DFT results

SrTa2Sb2O9 [I4/mmm] by hybrid DFT (HSE06) => volume per atom 13 Å³ per atom
cubic sodium tantalum oxide (Na3TaO4) [P-43n] by hybrid DFT (HSE06) => volume per atom 15 Å³ per atom